DFT (PBEsol) gives Ca2MgBiAs [Cmc21] a K$_{0}$ of 41 GPa. GAM gives Ag$_{4}$TiTe$_{4}$ [I-42m] a K$_{0}$ of 22 GPa. DFT (PBEsol) predicts that Zr$_{3}$WSi$_{2}$ [Fmm2] has a K$_{0}$ of 164 GPa. DFT (PBEsol) predicts that Cd$_{3}$Zn$_{3}$S$_{2}$Te$_{4}$ [Cm] has a K$_{0}$ of 50 GPa.